## red bronze KMo3O9 (C2/m)
BLYP results
remark: it relaxed far from the starting structure
net moment: 0.00 μB per atom